DFT results

Experiment gives GaAsO4 (P3121) a formation enthalpy of -240.6 kcal/mol (298 K). Calculations on GaAsO4 (Imma) with r2SCAN+rVV10 yield a formation energy of -1.62 eV/atom.
With r²SCAN, we obtain for RbScC2O6 (No. 148) a formation energy of -2.27 eV/atom.
With r²SCAN, we obtain for LuCsO2 (No. 194) a formation energy of -2.86 eV/atom.
Calculations on PtPd3Sb4 (No. 12) with OFR2 yield a formation energy of -0.43 eV/atom.
Calculations on WBa2O2N2 (No. 14) with r²SCAN yield a formation energy of -2.00 eV/atom.
Calculations on ZrGe (P213) with r²SCAN yield a formation energy of -0.56 eV/atom.
Calculations on ZnCu2Ge5P8 (No. 81) with r²SCAN yield a formation energy of -0.17 eV/atom.
Calculations on Bi3SbS6 (No. 6) with r2SCAN+rVV10 yield a formation energy of -0.39 eV/atom.
Calculations on CoFe2As (No. 216) with r²SCAN yield a formation energy of -0.01 eV/atom.
Calculations on Pd4Sb (No. 87) with r²SCAN yield a formation energy of -0.34 eV/atom.
Calculations on CaLu2ZrSeS5 (Cm) with r²SCAN yield a formation energy of -2.17 eV/atom.
With r²SCAN, we obtain for MnIr3 (Pm-3m) a formation energy of -0.22 eV/atom.
Calculations on SnPbCa2Te4 (No. 166) with r2SCAN+rVV10 yield a formation energy of -1.12 eV/atom.
With r2SCAN+U, we obtain for Cr7Al7NaSb8TeO48 (No. 35) a formation energy of -2.16 eV/atom.
Calculations on Re4Mo2V3N8 (No. 157) with r²SCAN yield a formation energy of -0.64 eV/atom.
When Ga2(SeO4)3 (phase not stated) is measured, the formation enthalpy is -1908.4 kJ/mol (single crystal, 298 K, solution calorimetry). Calculations on gallium selenate (No. 148) with r²SCAN yield a formation energy of -1.04 eV/atom.
Calculations on CuInSnS4 (Imma) with r²SCAN yield a formation energy of -0.59 eV/atom.
With r2SCAN+U, we obtain for Ni4GeO6 (No. 164) a formation energy of -1.46 eV/atom.
Measurements on MoO2 (P21/c) find a formation enthalpy of -2.035 eV/atom (298 K). Calculations on distorted rutile molybdenum dioxide with r2SCAN+rVV10 yield a formation energy of -2.16 eV/atom.
Calculations on VWMnFe3Al2 (R3m) with r²SCAN yield a formation energy of -0.17 eV/atom.
With r²SCAN, we obtain for HfPt5Ga2 (I4/mmm) a formation energy of -0.86 eV/atom.
With r²SCAN, we obtain for Ni4Fe3 (No. 139) a formation energy of -0.03 eV/atom.
With r²SCAN, we obtain for Ir2Sc2La3SrO12 (No. 1) a formation energy of -2.95 eV/atom.
Calculations on SrGa2O4 (I-4) with r²SCAN yield a formation energy of -2.39 eV/atom.
With r²SCAN, we obtain for Cu4NdP2 (No. 166) a formation energy of -0.57 eV/atom.
With r²SCAN, we obtain for Sn3Zr3Li2N (No. 193) a formation energy of -0.81 eV/atom.
Calculations on MgBaO2 (No. 63) with r²SCAN yield a formation energy of -2.79 eV/atom.
Calculations on WY3Tl3O12 (No. 146) with r²SCAN yield a formation energy of -2.38 eV/atom.
Calculations on TaAlCa4O8 (No. 14) with r²SCAN yield a formation energy of -3.29 eV/atom.
Calculations on ordered MgSe0.2S0.8 (No. 160) with r²SCAN yield a formation energy of -1.60 eV/atom.
Calculations on BAs3N (No. 147) with r²SCAN yield a formation energy of -0.53 eV/atom.
With HSE, we obtain for Hf3SiO8 (No. 121) a formation energy of -3.41 eV/atom.